| Compound | Case | Functional | Remark | Result |
|---|---|---|---|---|
| wurtzite GaN with In on 33.3% of the cation sites | (0001) film at +1% biaxial strain, one quasi-random Ga32In16N48 cell, lowest unconstrained path found for polarization reversal in 48 formula units | r2SCAN+rVV10 | - | volume per cation site (at the transition state) 26.04 Å³; c/a ratio (at the transition state) 1.631; computed band gap (at the transition state) 1.14 eV |
| (Gd, Sc)-codoped HfO2 in the antipolar Pbca structure (3.12% and 3.12% cation substitution, respectively, with compensating vacancies at 1.56% of O sites) | stress-free, one quasi-random Hf30GdScO63 cell | r2SCAN+rVV10 | - | volume per cation site 33.15 Å³ |
| wz-GaN with a cation-site La concentration of 8.33% | (0001) film at -3% biaxial strain, one quasi-random Ga44La4N48 cell, lowest unconstrained path found for polarization reversal in 48 formula units | r2SCAN+rVV10 | - | volume per cation site (at the transition state) 23.71 Å³; c/a ratio (at the transition state) 1.750; computed band gap (at the transition state) 1.82 eV |
| Hf0.5Zr0.5O2:Ba (Pca2₁, 3.12% cation-site substitution, 1.56% of O sites vacant for charge balance) | (001) film at +2% biaxial strain, one quasi-random Zr16Hf15BaO63 cell | r2SCAN+rVV10 | - | volume per cation site 34.81 Å³; mean polar displacement of the anions from their fluorite sites 0.263 Å; mean in-plane stress (positive if tensile) 7.7 GPa |
| wz-ZnO with a cation-site Cd concentration of 33.3% | stress-free, one quasi-random Zn32Cd16O48 cell | r2SCAN+rVV10 | - | volume per cation site 25.97 Å³; c/a ratio 1.596; mean internal parameter u 0.3827 |
| Hf0.5Zr0.5O2:Zn (Pca2₁, 6.25% cation-site substitution, 3.12% of O sites vacant for charge balance) | stress-free, one quasi-random Hf15Zr15Zn2O62 cell, uniform polarization reversal with the polar and spacer layers swapping roles | r2SCAN+rVV10 | - | volume per cation site (at the transition state) 33.53 Å³; computed band gap (at the transition state) 4.03 eV |
| wurtzite Al0.67Sc0.33N with Mg on 2.08% of the cation sites and O on 2.08% of the anion sites | stress-free, one quasi-random Al31Sc16MgN47O cell, uniform polarization reversal through the layered hexagonal structure | r2SCAN+rVV10 | - | volume per cation site (at the transition state) 22.07 Å³; c/a ratio (at the transition state) 1.294; computed band gap (at the transition state) 2.19 eV |
| antipolar orthorhombic (Pbca) ZrO2 with Al on 6.25% of the cation sites and compensating vacancies on 1.56% of the O sites | stress-free, one quasi-random Zr30Al2O63 cell | r2SCAN+rVV10 | - | volume per cation site 33.31 Å³ |
| (La, Sc)-codoped HfO2 in the antipolar Pbca structure (3.12% and 3.12% cation substitution, respectively, with compensating vacancies at 1.56% of O sites) | stress-free, one quasi-random Hf30LaScO63 cell | r2SCAN+rVV10 | - | volume per cation site 33.16 Å³ |
| tetragonal (P42/nmc) HfO2 with Ce on 25% of the cation sites | stress-free, one quasi-random Hf24Ce8O64 cell | r2SCAN+rVV10 | the tetragonal cell is distorted, and is tetragonal only on average | volume per cation site 35.01 Å³ |
| wurtzite-type Al0.67Sc0.33N containing Ge at 12.5% of cation sites and charge-balancing cation vacancies at 4.17% of cation sites | stress-free, one quasi-random Al24Sc16Ge6N48 cell, uniform polarization reversal through the layered hexagonal structure | r2SCAN+rVV10 | - | volume per cation site (at the transition state) 22.07 Å³; c/a ratio (at the transition state) 1.254; computed band gap (at the transition state) 2.25 eV |
| Ca-doped, O-deficient tetragonal ZrO2 (P42/nmc) with Ca on 3.12% of cation sites and compensating vacancies on 1.56% of O sites | clamped to the polar phase's (111) plane at -2% biaxial strain, in its own lowest orientation, one quasi-random Zr31CaO63 cell | r2SCAN+rVV10 | - | volume per cation site 33.43 Å³; mean in-plane stress (positive if tensile) -2.6 GPa |
| (La, Al)-codoped Hf0.5Zr0.5O2 in the antipolar Pbca structure (3.12% and 3.12% cation substitution, respectively, with compensating vacancies at 1.56% of O sites) | stress-free, one quasi-random Hf15Zr15LaAlO63 cell | r2SCAN+rVV10 | - | volume per cation site 33.27 Å³ |
| Hf0.5Zr0.5O2:Be (Pca2₁, 3.12% cation-site substitution, 1.56% of O sites vacant for charge balance) | (111) film at 0% biaxial strain, one quasi-random Zr16Hf15BeO63 cell | r2SCAN+rVV10 | - | volume per cation site 33.58 Å³; mean polar displacement of the anions from their fluorite sites 0.235 Å; mean in-plane stress (positive if tensile) 0.3 GPa |
| orthorhombic antipolar Hf0.5Zr0.5O2 (space group No. 61, Pbca) containing ytterbium on 18.8% of its cation sites and charge-balancing oxygen vacancies on 4.69% of its O sites | stress-free, one quasi-random Hf13Zr13Yb6O61 cell | r2SCAN+rVV10 | a more distorted form of the stress-free antipolar phase is lower | volume per cation site 34.01 Å³ |
| layered hexagonal (held flat) AlN with Y on 16.7% of the cation sites | clamped to the wurtzite phase's (0001) plane at -1% biaxial strain, one quasi-random Al40Y8N48 cell | r2SCAN+rVV10 | - | volume per cation site 20.99 Å³; c/a ratio 1.491; mean in-plane stress (positive if tensile) -29.9 GPa |